According to PET-OMat-S (machine-learned potential), Sn2S3Se in Cm (Cm order with 33% unlike pairs) (remark: doubtful: it includes the strain energy of another functional's geometry) has an energy relative to the Cm order with 38% unlike pairs of -1.252 meV/atom.